Calculated properties

Q: What does DD-RSH-CAM give for Cr on Ti's site in rhombohedral BaTiO3 (R3m) (remark: this charge state isn't settled)?
A: The distance between Cr and its nearest neighbor O in the +2 charge state is 1.62 Å, the off-centre displacement of the Cr atom at charge +2 is 0.25 Å, the distance between Cr and its nearest neighbor O in the +1 charge state is 1.69 Å, the off-centre displacement of the Cr atom at charge +1 is 0.21 Å, the distance between Cr and its nearest neighbor O in the -1 charge state is 2.01 Å and the off-centre displacement of the Cr atom at charge -1 is 0.11 Å.

Q: What does HSE06 hybrid DFT give for chromium replacing gallium (Cr_Ga) in alpha-Ga₂O₃?
A: The distance between Cr and its nearest neighbor O in the 0 charge state is 1.96 Å and the off-centre displacement of the Cr atom at charge 0 is 0.09 Å.

Task: estimate the DD-RSH-CAM result for chromium replacing silicon (Cr_Si) in Si₂ON₂ (#36).
Answer: distance between Cr and its nearest neighbor O in the -1 charge state 1.83 Å, off-centre displacement of the Cr atom at charge -1 0.20 Å, distance between Cr and its nearest neighbor O in the -2 charge state 1.90 Å, off-centre displacement of the Cr atom at charge -2 0.31 Å, distance between Cr and its nearest neighbor O in the -4 charge state 2.02 Å and off-centre displacement of the Cr atom at charge -4 0.60 Å

Q: What does r2SCAN meta-GGA give for chromium replacing zirconium (Cr_Zr) in ordered PbZr₀.₅Ti₀.₅O₃ (#160)?
A: The distance between Cr and its nearest neighbor O in the +2 charge state is 1.66 Å, the off-centre displacement of the Cr atom at charge +2 is 0.19 Å, the distance between Cr and its nearest neighbor O in the +1 charge state is 1.63 Å, the off-centre displacement of the Cr atom at charge +1 is 0.25 Å, the distance between Cr and its nearest neighbor O in the 0 charge state is 1.78 Å and the off-centre displacement of the Cr atom at charge 0 is 0.10 Å.

Q: What does HSE06 hybrid DFT give for interstitial Cr in rutile TiO2 (P42/mnm)?
A: The distance between Cr and its nearest neighbor O in the +6 charge state is 1.61 Å, the distance between Cr and its nearest neighbor O in the +4 charge state is 1.79 Å, the distance between Cr and its nearest neighbor O in the +3 charge state is 1.87 Å, the distance between Cr and its nearest neighbor O in the +1 charge state is 1.89 Å and the distance between Cr and its nearest neighbor O in the 0 charge state is 1.89 Å.

Task: estimate the r2SCAN meta-GGA result for interstitial Cr in HfO2 (Pca21).
Answer: distance between Cr and its nearest neighbor O in the +5 charge state 1.76 Å, distance between Cr and its nearest neighbor O in the +4 charge state 1.86 Å, distance between Cr and its nearest neighbor O in the +3 charge state 1.90 Å, distance between Cr and its nearest neighbor O in the +2 charge state 1.92 Å, distance between Cr and its nearest neighbor O in the +1 charge state 1.95 Å and distance between Cr and its nearest neighbor O in the 0 charge state 2.00 Å

Q: What does r2SCAN meta-GGA give for chromium replacing zinc (Cr_Zn) in ZnInGaO₄ (#160)?
A: The distance between Cr and its nearest neighbor O in the +4 charge state is 1.66 Å, the off-centre displacement of the Cr atom at charge +4 is 0.11 Å, the distance between Cr and its nearest neighbor O in the +3 charge state is 1.70 Å, the off-centre displacement of the Cr atom at charge +3 is 0.05 Å, the distance between Cr and its nearest neighbor O in the +2 charge state is 1.80 Å and the off-centre displacement of the Cr atom at charge +2 is 0.15 Å.

Task: estimate the HSE06 hybrid DFT result for chromium replacing silicon (Cr_Si) in α-quartz SiO₂ (#154).
Answer: distance between Cr and its nearest neighbor O in the +2 charge state 1.62 Å, off-centre displacement of the Cr atom at charge +2 0.00 Å, distance between Cr and its nearest neighbor O in the +1 charge state 1.67 Å, off-centre displacement of the Cr atom at charge +1 0.04 Å, distance between Cr and its nearest neighbor O in the -1 charge state 1.84 Å and off-centre displacement of the Cr atom at charge -1 0.21 Å